Computed values

crystal; space group; system; functional; remark; result; experiment
Ba2CePtO6; Fm-3m; neutral Ce vacancy, 40-atom cell; hybrid DFT (HSE06); doubtful; net spin magnetic moment per cell 4 μB; -
Zr2GaC(11-20); #166; 8.2 Å thin film; DFT-PBEsol; -; calculated energy gap 0.00 eV; -
Y2Pt5Cu5; #47; neutral point defect H_i, 24-atom supercell, referenced to the pure elements; DFT (r2SCAN); -; E_form 0.29 eV; -
TiCoNi2Al4; #123; neutral point defect V_Al, simulation box of 32 atoms; HSEsol; -; density of states N(E) averaged over approximately EF ± 0.4 eV 0.323 states/eV per atom; -
ZnO₂ (zinc dioxide); Pa3̄; boron-for-zinc substitution, 1-in-8 replacement; BLYP; -; "net spin magnetic moment per cell 1 μB; highest spin moment of any atom 0.412 μB"; -
YNi4As2(001); #136; 9.3 Å thin film; SOGGA; -; WF 4.20 eV; -
Fe2Pd6CuAg; #8; -; DFT (r2SCAN); -; "density of states N(E) averaged over approximately EF ± 0.4 eV 0.628 states/eV per atom; spin polarization P close to the Fermi level -40.73 %; highest spin moment of any atom 3.253 μB"; -
BSe; P-3m1; sheet, 1 layer; EV93; -; EA 2.16 eV; -
MgAlB4; #191; -; hybrid DFT (HSE06); -; calculated energy gap 0.00 eV; MgAlB4 (phase not stated): band gap 0 eV (a metal, no gap)
Zr4Ir4Cu4AlGa3; #215; -; DFT (r2SCAN); -; atomic volume 15.5 Å³/atom; -
TaNiGa; -; thin (110)-oriented layer, approx. thickness 12 Å, In instead of the outermost Ga; DFT-PBEsol; -; "⟨dNN⟩ 2.486 angstrom; thickness between the outermost atoms 11.13 angstrom; separation between a replacement atom and the closest atom in the rest of the thin film 2.590 angstrom"; -
In4P2AsSb; #121; point defect S_As, 1 in every 4 substituted; DFT (r2SCAN); -; ΔE_sub 0.12 eV; -
KLi2As(11-20); #166; 11.0 Å thin film; rev-vdW-DF2; -; EA 3.47 eV; -
Rb2AuCl; R-3m; neutral Li interstitial, 28-atom cell; r²SCAN+D4; -; "calculated largest gap near EF 2.968 eV; calculated HOMO-LUMO gap 0.000 eV"; -
Nb3V(110); #225; 9.1 Å thin film; DFT (r2SCAN); -; "⟨dNN⟩ 2.670 angstrom; slab thickness d between the centres of the outermost atoms 6.754 angstrom; shortest interatomic distance 2.608 angstrom"; -
Ti4Cu2O; Fd-3m; -; GAM; -; "density of states N(E) averaged over approximately EF ± 0.4 eV 0.940 states/eV per atom; spin polarization P close to the Fermi level -4.61 %; highest spin moment of any atom 0.201 μB"; -
HfWO4(110); #109; 9.6 Å thin film; DFT (r2SCAN); -; "⟨dNN⟩ 1.931 angstrom; slab thickness d between the centres of the outermost atoms 9.518 angstrom; shortest interatomic distance 1.816 angstrom"; -
ScInAl6N8; #156; neutral point defect O_i, simulation box of 48 atoms; hybrid DFT (HSE06); -; "calculated largest gap near EF 2.721 eV; calculated HOMO-LUMO gap 2.721 eV"; -
NbSnPt2S8; #12; neutral point defect V_S (site 3 of 4), simulation box of 24 atoms; rVV10; -; density of states N(E) averaged over approximately EF ± 0.4 eV 0.355 states/eV per atom; -
Sb2OS2; #12; -; hybrid DFT (HSE06); -; calculated energy gap 1.98 eV; -
Nb2MoSe4Te2; #156; point defect Ta_Nb (site 2 of 2), Ta doping level: 12.5%; hybrid DFT (HSE06); doubtful: the cells may differ in a second way, such as a distortion that only some of them made, so their differences needn't come from the stated change; "net spin magnetic moment per cell 4.443 μB; highest spin moment of any atom 0.731 μB"; -
HfMoSn2Se8; -; point defect Ga_Sn in a sheet, 1 in every 6 substituted; hybrid DFT (HSE06); doubtful: the cells may differ in a second way, such as a distortion that only some of them made, so their differences needn't come from the stated change; ΔE_sub -0.27 eV; -
MgFeIr2; Fm-3m; (110) surface, 4.3 Å film; hybrid DFT (HSE06); doubtful; WF 4.14 eV; -
Pd4Cu5; Immm; -; DFT-PBEsol; -; density of states N(E) averaged over approximately EF ± 0.4 eV 0.627 states/eV per atom; -
RuB; -; (10-10) film, about 12 Å thick; DFT-PBEsol; -; density of states N(E) averaged over approximately EF ± 0.2 eV 0.411 states/eV per atom; -
U2Co3Si; #194; -; DFT (LDA); -; "density of states N(E) averaged over approximately EF ± 0.4 eV 1.592 states/eV per atom; highest spin moment of any atom 0.000 μB"; -
TiMnS4; P2/m; sheet, 1 layer; HSE12s; doubtful: this k-mesh is coarse for a metal; WF 6.00 eV; -
RhCu5(10-10); #155; 6.4 Å thin film; r²SCAN+SOC; -; WF 4.53 eV; -
TiCuAl6; #65; neutral point defect C_i, 32-atom supercell, referenced to the pure elements; r²SCAN+rVV10; -; E_form 1.80 eV; -
Sc6As4SeS; #5; -; PET-OMat-S (machine-learned potential); -; "shear sound speed (polycrystalline) 3.403 km s⁻¹; elastic Debye temperature θD 412.6 K"; -
TiW2Al5; P4/mmm; neutral Al-on-Ti antisite, 32-atom cell, from the pure elements; r²SCAN+SOC; -; E_form 0.30 eV; -
Ca2Rh3As; #166; neutral point defect V_Rh, simulation box of 24 atoms; HISS+SOC; -; density of states N(E) averaged over approximately EF ± 0.4 eV 0.334 states/eV per atom; -